Simulation summary

Calculations on tetragonal Ir3Ga2Al (#123) with HSE06 yield an electronic DOS in a window of about ±0.2 eV centered on the Fermi energy of 0.199 states/eV per atom, a G_VRH of 93.85 GPa, an E_Hill of 250.4 GPa, an elastic stiffness coefficient c11 of 384.1 GPa, an elastic stiffness coefficient c12 of 187.0 GPa and an elastic stiffness coefficient c13 of 185.0 GPa.
Calculations on hexagonal MoV2B6 (#191) with LDA yield an electronic DOS in a window of about ±0.2 eV centered on the Fermi energy of 0.424 states/eV per atom.
Calculations on MnP-type NiSi (Pnma) (+0.75% uniaxial strain along [010]) with PBEsol yield an electronic DOS in a window of about ±0.2 eV centered on the Fermi energy of 0.257 states/eV per atom, an E(ε) − E(0) of 0.249 meV per atom and a uniaxial stress σ (positive in tension) of 0.992 GPa.
With optB86b-vdW, we obtain for CaPt2BP (I4mm) (on the lattice of CaCo2BP) an electronic DOS in a window of about ±0.2 eV centered on the Fermi energy of 0.309 states/eV per atom.
Calculations on tetragonal NiRuAl2 (#119) with HSEsol yield an electronic DOS in a window of about ±0.2 eV centered on the Fermi energy of 0.487 states/eV per atom and an average Fermi velocity of 3.024 10⁵ m/s.
Calculations on trigonal BaLaAg2Sn2 (#164) with HSE06 yield an electronic DOS in a window of about ±0.2 eV centered on the Fermi energy of 0.297 states/eV per atom.
Calculations on monoclinic Au2Br3Cl (#6) (under an applied pressure of 4 GPa) with HSE06+D3(BJ) (remark: doubtful: the run may have ended in a false, metastable or unconverged electronic or spin state) yield an electronic DOS in a window of about ±0.2 eV centered on the Fermi energy of 0.422 states/eV per atom.
Calculations on trigonal PtSnTe3S (#156) (+0.5% [11-20] uniaxial strain) with r2SCAN+D3(BJ) yield an electronic DOS in a window of about ±0.2 eV centered on the Fermi energy of 0.346 states/eV per atom, an E(ε) − E(0) of 0.101 meV per atom and a uniaxial stress σ (positive in tension) of 0.304 GPa.
Calculations on trigonal Lu3GeS2 (#164) with PBEsol yield an electronic DOS in a window of about ±0.2 eV centered on the Fermi energy of 0.326 states/eV per atom, a G_VRH of 54.53 GPa, an E_Hill of 135.2 GPa, an elastic stiffness coefficient c11 of 150.1 GPa, an elastic stiffness coefficient c12 of 44.17 GPa and an elastic stiffness coefficient c13 of 62.93 GPa.
Calculations on tetragonal Pb2CuO2F2 (#139) (lattice fixed to that of Ba2CuO2F2) with PBEsol yield an electronic DOS in a window of about ±0.2 eV centered on the Fermi energy of 0.137 states/eV per atom.
Calculations on cubic TaTiFe4 (#216) (lattice fixed to that of HfTiFe4) with r2SCAN (remark: doubtful) yield an electronic DOS in a window of about ±0.2 eV centered on the Fermi energy of 0.698 states/eV per atom, a spin polarisation near the Fermi level of -11.61 % and a maximum site-projected spin moment of 2.514 μ_B.
Calculations on TiAgCu4 (F-43m) (+1.5% shear strain between [001] and [110]) with HSE06 yield an electronic DOS in a window of about ±0.2 eV centered on the Fermi energy of 0.484 states/eV per atom, an E(ε) − E(0) of 0.667 meV per atom and a shear stress τ of 1.082 GPa.
With PBEsol, we obtain for tetragonal WRh6Sn (#123) an electronic DOS in a window of about ±0.2 eV centered on the Fermi energy of 0.605 states/eV per atom, a G_VRH of 139.7 GPa, an E_Hill of 356.3 GPa, an elastic stiffness coefficient c11 of 422.7 GPa, an elastic stiffness coefficient c12 of 193.1 GPa and an elastic stiffness coefficient c13 of 189.7 GPa.
Calculations on CaCo2BP (I4mm) with optB86b-vdW yield an electronic DOS in a window of about ±0.2 eV centered on the Fermi energy of 0.398 states/eV per atom.
Calculations on orthorhombic CGe3Si (#44) with r2SCAN+rVV10 yield an electronic DOS in a window of about ±0.2 eV centered on the Fermi energy of 0.046 states/eV per atom.
With AM05, we obtain for trigonal VW2 (#164) an electronic DOS in a window of about ±0.2 eV centered on the Fermi energy of 0.516 states/eV per atom and an average Fermi velocity of 6.123 10⁵ m/s.
Calculations on rhombohedral Ga3AlP2Sb2 (#160) (lattice fixed to that of Ga3AlP2As2) with r2SCAN yield an electronic DOS in a window of about ±0.2 eV centered on the Fermi energy of 0.025 states/eV per atom.
With AM05, we obtain for orthorhombic V2Al (#63) (+3% equibiaxial strain in (010), other strain components zero) an electronic DOS in a window of about ±0.2 eV centered on the Fermi energy of 0.992 states/eV per atom.
Calculations on tetragonal Mn3Pt2 (#123) with OFR2 (remark: not the ground state; doubtful) yield an electronic DOS in a window of about ±0.2 eV centered on the Fermi energy of 0.617 states/eV per atom, a spin polarisation near the Fermi level of 16.20 % and a maximum site-projected spin moment of 3.829 μ_B.
Calculations on tetragonal HfCo2Cu (#123) with r2SCAN+SOC yield an electronic DOS in a window of about ±0.2 eV centered on the Fermi energy of 0.416 states/eV per atom, a maximum site-projected spin moment of 0.725 μ_B and a maximum absolute m_orb over all atomic sites of 0.032 μ_B.
With r2SCAN+rVV10, we obtain for orthorhombic NiFe3 (#47) an electronic DOS in a window of about ±0.2 eV centered on the Fermi energy of 0.645 states/eV per atom, an average Fermi velocity of 4.066 10⁵ m/s, a spin polarisation near the Fermi level of -59.32 % and a maximum site-projected spin moment of 2.972 μ_B.
Calculations on orthorhombic Nb2ZnGa5 (#65) (lattice fixed to that of Hf2ZnGa5) with PBEsol yield an electronic DOS in a window of about ±0.2 eV centered on the Fermi energy of 0.292 states/eV per atom.
With HSE06, we obtain for hexagonal TiZrWN3 (#174) (lattice fixed to that of TiNbWN3) an electronic DOS in a window of about ±0.2 eV centered on the Fermi energy of 0.344 states/eV per atom.
Calculations on hexagonal Rh4CuAl5 (#187) (lattice fixed to that of Ag4CuAl5) with HSE06 yield an electronic DOS in a window of about ±0.2 eV centered on the Fermi energy of 0.543 states/eV per atom.